Simulation summary

We ran MACE-MPA-0 (machine-learned potential) on Co3Si7 in Im-3m and found that its B0 is 165 GPa. When Zr(Hf) (14-fold site) in cubic Hf₄O in Pm3̄m (on 1 of 32 sublattice sites) is calculated with optPBE-vdW, the electronic density of states near the Fermi level (within about 0.4 eV) is 0.762 states/eV per atom.